Calculated properties

GGA-PBEsol run on KMg2Cd2As3 [R-3m] finished: E_form = -0.4 eV/atom